NbWSi (P-62m)
functional: WC
remark: without LO-TO splitting
highest phonon wavenumber at q = 0 (without LO–TO splitting): 482 cm⁻¹

ordered Cd0.25Zn0.75Te (P-43m, #215)
functional: DFT (PBEsol)
K_0: 48 GPa